Q: What does DFT (r2SCAN) give for the (10-11) surface of Nb2NiAl3 intermetallic in P6_3/mmc (outermost layer 2 Al, subsurface Ni)?
A: The workfunction is 4.67 eV.

Task: estimate the DFT (r2SCAN) result for the (10-1) surface of β-tungsten oxide (W10O29) (outermost layer O, subsurface O, WO2, O, O and WO2).
Answer: workfunction 4.95 eV

Task: estimate the DFT (r2SCAN) result for the (110) surface of SrMg11Ag intermetallic in C2/m (outermost layer SrMg4, subsurface Mg).
Answer: workfunction 3.36 eV

Q: What does DFT (r2SCAN) give for the (011) surface of Hf3Mn2Ga6 intermetallic in Pmmn (outermost layer 2 Mn, subsurface Ga and Ga)?
A: The workfunction is 4.14 eV.

Q: What does DFT (r2SCAN) give for the (0001) surface of ScCrC2 (scandium chromium carbide) in P6_3/mmc (outermost layer C, subsurface Cr)?
A: The workfunction is 5.64 eV.

Q: What does DFT (r2SCAN) give for the (10-10) surface of MgAl2Si2 (magnesium aluminum silicide) in P-3m1 (outermost layer Mg, subsurface AlSi)?
A: The workfunction is 3.63 eV.

Task: estimate the DFT (r2SCAN) result for the GdFeO3-type bismuth manganite (010) surface (outermost layer O, subsurface Mn).
Answer: workfunction 4.42 eV

Q: What does DFT (r2SCAN) give for the (10-10) surface of SrPd2Cu3 intermetallic in P6/mmm (outermost layer SrCu, subsurface Pd)?
A: The workfunction is 2.73 eV.